Crystal	Space group	Functional	Remark	E_f [eV/atom]	lab value
trigonal AlGaInP3	P3m1, #156	PBEsol+D3(BJ)	doubtful: it includes the strain energy of another functional's geometry	-0.31	-
L12 GeNi3	-	RPBE	-	-0.26	formation enthalpy -117 kJ/mol